Computed values

TaMo (Cmmm) | r2SCAN | electronic density of states near the Fermi level (within about 0.2 eV): 0.687 states/eV per atom | average vF: 6.810 10⁵ m/s | arithmetic mean of the Voigt and Reuss shear moduli: 74.88 GPa | Young's modulus E in the Hill approximation: 203.1 GPa | ν (Hill average): 0.356 | polycrystalline P-wave velocity: 4.928 km s⁻¹
trigonal MgCoO2 (No. 156) | PBE (remark: not the ground state) | mean atomic volume: 12.0 Å³/atom